Computed values

According to HSE06 ΔSCF on r2SCAN+rVV10 geometries, a Hf atom (bonded to 4 O, and to 2 O of the surface) of intact adsorbed Hf(OMe)4 on surface-hydroxylated m-ZrO₂(-111) (4.5 OH_br/nm²) (coverage 0.75 per nm²) (remark: not checked against measurements; a bond of the surface opens; less sure for a transition metal in a compound) has a core-level Hf 4f7/2 binding-energy shift (relative to Hf bonded to 4 O in gaseous Hf(OMe)4) of -0.62 eV.

According to r2SCAN+rVV10 on rev-vdW-DF2 geometries, an ordered monolayer of the carboxylic acid C7HF5O2 (R-COOH → RCOO* + ½ H2, R = pentafluorophenyl) on bare Rh(111) (4.02 molecules per nm², 2 per cell) (remark: this kind of calculation missed its lab check; such changes were mostly too negative) has a change in work function on coating of 0.13 eV.

At the LAK on r2SCAN geometries level, an O atom (bonded to 3 In; 3.01 Å from the defect) at interstitial H (charge +1; as a hydroxyl; nearest metals Zn at 2.5 Å, In at 2.7 Å, Zn at 2.7 Å, In at 2.8 Å and Ga at 3.1 Å) in amorphous mixed oxide of indium, gallium and zinc in the atomic proportions 2:3:1 (remark: such values missed their lab check; a learned potential made the glass; includes a lasting rearrangement of the glass) shows a quadrupole coupling C_Q of ¹⁷O of 4.66 MHz.

According to PBEsol ΔSCF on HSE06 geometries, a Si atom (bonded to 4 N at 1.68 to 1.88 Å; 2.4 Å from the defect's centre; 4.4 Å into the amorphous Si3N4 from the interface at the N face (000-1) of Al0.25Ga0.75N) at an N vacancy (charge +3; 5.3 Å into the amorphous Si3N4 from the interface at the N face (000-1) of Al0.25Ga0.75N) in a stack of Si₃N₄ on polar Al₀.₂₅Ga₀.₇₅N surfaces (remark: atoms' shifts narrowly missed their lab check; one small model of the interface; includes a wider rearrangement of the stack; atoms move off their sites; the frozen core made Si's shifts 12% too large in test molecules) has a core-level Si 2p binding-energy shift (relative to the mean line inside the amorphous Si3N4 without the defect) of 0.82 eV, an initial-state part of the Si 2p shift (relative to the mean line inside the amorphous Si3N4 without the defect) of 0.85 eV and a final-state (screening) part of the Si 2p shift (relative to the mean line inside the amorphous Si3N4 without the defect) of -0.03 eV.

At the PBEsol + Kubo-Greenwood level, the amorphous phase of Ti₇₂C₁₈N₁₀ (melt-quenched, atoms at rest) (remark: the same calculation in r2SCAN missed its lab check on glasses; a learned potential made the glass) shows a residual resistivity of 194 μΩ cm.

At the LAK ΔSCF on r2SCAN geometries level, a Zn atom (neighbours O at 1.94, 1.96 and 2.02 Å; H at 1.73 Å; nearest metal Zn at 2.89 Å; 1.73 Å from the defect) at an O vacancy holding two H (charge +2; as one H on metal and a hydroxyl; the missing O was bonded to 4 Zn; nearest metals Zn at 1.9 Å, Zn at 2.0 Å, Zn at 2.4 Å, Zn at 2.7 Å and Zn at 3.5 Å) in amorphous Ga-Zn mixed oxide with a molar Ga-to-Zn ratio of 1:5 (remark: not checked against measurements; a learned potential made the glass; without the cell's charged background, about 0.2 eV higher per unit of positive charge) shows a core-level Zn 2p binding-energy shift (relative to its element's mean in the defect-free film) of 0.31 eV.

According to r2SCAN-D4//ωB97X-D3(BJ), an intermediate in the gas-phase formation of Ir(CH₃)₂F₄ and Al(CH₃)₂F from Ir(CH₃)F₅ and Al(CH₃)₃ via ligand exchange (quartet, whose only reacting bonds are the old Ir-F and the new Al-F) (remark: not checked against measurements; strong spin-orbit coupling is left out) has an enthalpy at 298 K relative to the separated reactants of -256.5 kJ/mol.

At the PBEsol level, Bi at the Mo/α-Al₂O₃ coincidence phase boundary, (110) plane of Mo against the Al-terminated (0001) plane of α-Al₂O₃ (one solute atom per 0.77 nm², matched at 11:4 surface cells, rotated by 7.1°, Al2O3 strained by 2.4% and -3.9%) (remark: the same calculation in r2SCAN missed its lab check; an idealized interface, with no sites tried inside the Al2O3; the cell's two interfaces act on each other across the thin layer) shows a Rice-Wang change in the work of separation per solute atom (negative if embrittling) (solute on the Mo fracture surface) of -3.11 eV.

According to r2SCAN+rVV10//rev-vdW-DF2, the reaction HCOOH* → COOH* + H* on Ir(211) precovered with 1.8 CH2CHCH2 per nm² (1.09 nm² cell) (remark: not checked against measurements) has a reaction energy (each species adsorbed separately) of -1.02 eV.

According to LAK on r2SCAN geometries, an O atom (bonded to 1 In and 3 Zn; 2.84 Å from the defect) at an O vacancy holding two H (charge 0; as two H on metals; the missing O was bonded to 4 Zn; nearest metals Zn at 1.9 Å, Zn at 1.9 Å, Zn at 1.9 Å, Zn at 2.2 Å and Ga at 3.5 Å) in amorphous mixed oxide of indium, gallium and zinc in the atomic proportions 5:1:6 (remark: such values missed their lab check; a learned potential made the glass) has a quadrupole coupling C_Q of ¹⁷O of 1.95 MHz.

At the HSE06 + transition-state theory with r2SCAN prefactors level, V_O defect in amorphous In-Si oxide, In/Si = 14/1 (mean over sites) (remark: a learned potential made the glass; not checked against measurements; leaves out hops that are too fast for the theory, which lowers the mean) shows a log10 of the lowest-barrier hop's rate per second (charge +2, the vacancy moves, at 100 °C) of 4.3, a log10 of the lowest-barrier hop's rate per second (charge +2, the vacancy moves, at 250 °C) of 6.7 and a log10 of the lowest-barrier hop's rate per second (charge +2, the vacancy moves, at 400 °C) of 8.0.

At the r2SCAN ΔSCF on r2SCAN+rVV10 geometries level, an F atom (in F3Si; bonded to Si; one of 2 alike) of reacted SiF4 (split into F3Si (on O and Ti) and F (on Ti)) on bare (101) surface of anatase TiO₂ (coverage 0.86 per nm²) (remark: not checked against measurements; other products may be lower) shows a core-level F 1s binding-energy shift (relative to F bonded to Si in gaseous SiF4) of -2.05 eV, an initial-state part of the F 1s shift (relative to F bonded to Si in gaseous SiF4) of -0.56 eV and a final-state (screening) part of the F 1s shift (relative to F bonded to Si in gaseous SiF4) of -1.49 eV.

At the transition-state theory on HSE06//r2SCAN+rVV10 with r2SCAN+rVV10's prefactor level, a single Sn adatom on monolayer 1T-HfS2 (remark: the same calculation in r2SCAN+rVV10 missed its lab check on barriers; the program warned about an electronic state; may depend on the cell and k-mesh) shows a rate per path of hopping in the easiest direction (25 °C) of 1e+06 s⁻¹, a rate per path of hopping in the easiest direction (100 °C) of 2.1e+07 s⁻¹, a rate per path of hopping in the easiest direction (250 °C) of 6.6e+08 s⁻¹ and a rate per path of hopping in the easiest direction (400 °C) of 4.5e+09 s⁻¹.

At the r2SCAN+rVV10//rev-vdW-DF2 level, the surface reaction SiCl₄* → SiCl₃* + Cl* over Si-terminated NiSi₂(111) with a preadsorbed Cl density of 5.2 per nm² (1.15 nm² cell) (remark: the same calculation in rev-vdW-DF2 missed its lab check on clean surfaces' barriers; it binds differently on the clean surface) shows an energy of the transition state less that on the clean surface, both relative to the gas of 0.53 eV.

According to ωB97X-D3(BJ), the transition state of the gas-phase ligand exchange SiH2I2 + SiCl(CH3)3 → SiH2ClI + SiI(CH3)3 (singlet path) has a Si-I distance (breaking bond) of 2.90 Å, a Si-I Mayer bond order (breaking bond) of 0.49, a Si-Cl distance (breaking bond) of 2.44 Å, a Si-Cl Mayer bond order (breaking bond) of 0.50, a Si-Cl distance (forming bond) of 2.15 Å and a Si-Cl Mayer bond order (forming bond) of 0.86.

At the r2SCAN level, the recoil ejection of Mo from the surface of molybdenum (100) (clean starting surface, added fluorine coverage 10.1 nm⁻²) (kick along the outward normal to the Mo atom, which has 9 Mo-Mo and 2 Mo-F bonds to the surface and lies 1.43 Å below the highest atom, 0.79 nm² cell at 0 K) (remark: this method missed its lab check on differences between elements' cohesive energies) shows a frozen-atom removal energy (to take neutral Mo far away with every atom frozen) of 8.07 eV.

At the transition-state theory on rev-vdW-DF2//r2SCAN+rVV10 level, the reaction SiH4(g) → SiH3* + H* (dissociative adsorption; SiH3 goes to the Ga atom and H to the Sb atom) at two bonded surface atoms (bare Ga and bare Sb) on bare GaSb(110) surface (1.58 nm² cell) (remark: r2SCAN+rVV10 missed its lab check on barriers) shows a log10 of the rate of crossing the barrier in s⁻¹ (from the gas at 1 Torr, per free site, 400 °C) of -3.0, a log10 of the rate of crossing the barrier in s⁻¹ (from the gas at 1 Torr, per free site, 550 °C) of -1.7, a log10 of the rate of crossing the barrier in s⁻¹ (from the gas at 1 Torr, per free site, 700 °C) of -0.8, a log10 of the rate constant of crossing the barrier in s⁻¹ (from the adsorbed state, 400 °C) of 4.2 and a log10 of the rate constant of crossing the barrier in s⁻¹ (from the adsorbed state, 550 °C) of 5.7.

At the LDA on r2SCAN+rVV10 geometries level, a shorted FeCAP made of (001)-oriented Pca21 HfO₂ and Mo(110) electrodes (8 cation planes thick, bcc Mo strained to fit the film, abrupt single-domain model, polarization counted from cubic fluorite, with 1/2 O removed and 1/2 N added for each outermost cation at its top interface, at the top electrode) (remark: the same calculation in r2SCAN+rVV10 missed its lab check; includes any change in the interface's bonding) shows a change in the electron barrier on polarization switching (pointing away from the electrode minus toward it) of 0.49 eV.

At the r2SCAN level, C on Si's site near the interface of nitrided SiO2 on the polar faces of 4H-SiC (1.9 Å into the amorphous SiO2 from interface 2, the C face, (000-1), of 4H-SiC against nitrided SiO2, at a site bonded to 4 O, Fermi level at the VBM of 4H-SiC, against graphite and Si) (remark: one site in one model; not checked against measurements) shows a formation energy (charge +2) of 6.47 eV, a formation energy (charge +1) of 6.31 eV and a formation energy (charge 0) of 6.46 eV.

According to PBEsol + Kubo-Greenwood, randomly distributed F interstitials in zirconium trialuminide (space group I4/mmm) (D023 structure, 5.8 per 100 lattice sites, atoms at rest, averaged over directions) (remark: not checked against measurements) has a residual resistivity of 93.2 μΩ cm and a residual resistivity per defect concentration of 16 μΩ cm per % of sites.

At the RPBE//r2SCAN+rVV10 level, the etch step (*O)3SiCl + HCl(g) + H2O(g) → (*O)2SiCl2 + *OH + H2O(g) (HCl breaking the Si-O back bond, with H2O as the proton's relay) on α-cristobalite SiO₂(101) surface with 4.9 single silanols/nm² (1.63 nm² cell) (remark: not checked against measurements) shows a reaction energy (from the separated reactants to the separated products) of 1.31 eV, a reaction energy (from the separated reactants to the separated products, at the best site found) of 0.56 eV and a reaction energy (from the separated reactants to the adsorbed products, before desorption) of 1.41 eV.

At the ωB97M-V//ωB97X-D3(BJ) level, gaseous Fe(CO)(NO)2 (name: carbonyldinitrosyliron) (remark: not checked against measurements; spin-contaminated) shows a vertical electron affinity of 1.22 eV.

At the r2SCAN level, tin (space group I4₁/amd) (white-tin-type structure, in tension along [001], other stresses relaxed) (remark: this method missed its lab check; in r2SCAN an instability sets in before the peak) shows an ideal tensile strength (first peak of the true stress) of 4.03 GPa and a ratio of the ideal strength to the Young's modulus of 0.054.

According to r2SCAN-D4//ωB97X-D3(BJ), the gas-phase dissociative electron attachment e⁻ + CrO2(OH)(OtBu) → CrO2(OH) + OtBu⁻ (remark: not checked against measurements; the double hybrid and the other functionals disagree) has a thermochemical threshold energy at 0 K of 1.79 eV.

At the harmonic transition-state theory on r2SCAN+rVV10//rev-vdW-DF2 level, the reaction Ru(EtCp)(dmpd)* → Ru(CH3C(CH)CHC(CH2)CH3)(EtCp)* + H* on Ru(10-15) precovered with 5.9 O per nm² (1.69 nm² cell, dmpd: 2,4-dimethylpentadienyl) (remark: the same calculation in rev-vdW-DF2 missed its lab check on clean surfaces' barriers; the layer rearranges into a higher form than its reference, and a lower one may exist; the search may have missed a lower arrangement of the layer; may be too fast, as any rise to the separated fragments isn't counted) shows a log10 of the forward rate constant in s⁻¹ (200 °C) of 8.3, a log10 of the forward rate constant in s⁻¹ (300 °C) of 9.1, a log10 of the forward rate constant in s⁻¹ (400 °C) of 9.8 and a log10 of the reaction probability per collision from the gas (300 °C, if the layer doesn't block it) of 0.0.

According to PBEsol ΔSCF on r2SCAN+rVV10 geometries, a Cl atom (bonded to Hf, and to Si of the surface; one of 2 alike) of intact adsorbed HfCl4 on bare Si0.5Ge0.5(100), with buckled dimers (p(2×2)) (coverage 0.82 per nm²) (remark: its lab check passed, but had no case like this; one random arrangement of the alloy) has a core-level Cl 2p3/2 binding energy (from the vacuum level of the adsorbate-free surface, calibrated to one measured line) of 204.63 eV.

According to transition-state theory on r2SCAN+rVV10, one N2 molecule in LaAlO₃ glass (at one cell's bottleneck, in a ring of 2 Al, 2 La and 4 O atoms, centred 1.54 Å from the nearest atom of the undisturbed glass, closest contact N to O 2.32 Å) (remark: not checked against measurements; a learned potential made the glass; bonds of the glass change; a lower path may be missing; uncertain by an order of magnitude or more; a real film may be far more permeable) has a log10 of the permeability in mol/(m s Pa) (that cell's, dilute gas, 25 °C) of -69.0, a log10 of the permeability in mol/(m s Pa) (that cell's, dilute gas, 200 °C) of -49.3 and a log10 of the permeability in mol/(m s Pa) (that cell's, dilute gas, 400 °C) of -39.2.

According to HSE06-D3(BJ) on r2SCAN+rVV10 geometries, a two-layer WSSe stack with atomic planes Se, W, S, S, W, Se from bottom to top, in the intermediate stacking halfway between AbA BcB and AbA CaC (under a vertical pressure of 2 GPa, sites lettered from the bottom, anions in capitals) (remark: not checked against measurements; sensitive to the layer spacing, which this method didn't relax) has an energy (enthalpy) relative to AbA BcB stacking of 39.62 meV per unit cell.

At the ωB97M-V//ωB97X-D3(BJ) level, the gas-phase dissociation VCl3(NHtBu)⁻ → VCl2(NHtBu) + Cl⁻ (remark: not checked against measurements) shows a dissociation energy at 0 K of 2.79 eV.

At the ωB97M-V/SMD//B3LYP-D4 with no outer waters level, aqueous [Ce(C3H2O4)2(H2O)4]⁻ (square antiprismatic, doublet, ligand bound by 4 carboxyl O; ligand, in any protonation state: malonate) shows a lowest Wiberg bond order from Ce to the ligand's carboxyl O of 0.40, a highest Wiberg bond order from Ce to the ligand's carboxyl O of 0.45, a lowest Wiberg bond order from Ce to water of 0.21 and a highest Wiberg bond order from Ce to water of 0.27.

According to r2SCAN, K_i in amorphous W₄N (relaxed from the largest voids, mean over sites) (remark: a learned potential made the glass) has a Bader charge of K (at the easiest hop's saddle) of 0.54 e, a Bader volume of K (at the easiest hop's saddle) of 13.4 Å³, a magnetic moment of K (at the easiest hop's saddle) of 0 μB and a distance from K to its nearest atom (at the easiest hop's saddle) of 2.42 Å.

According to HISS, a B dopant on a Mg site in B1 magnesium oxide (net spin 0 μB at charge +1 and 1 μB at charge 0) (remark: this method missed its lab check) has a transition level above valence band (+1/0) of 6.38 eV and a transition level below conduction band (+1/0) of 1.43 eV.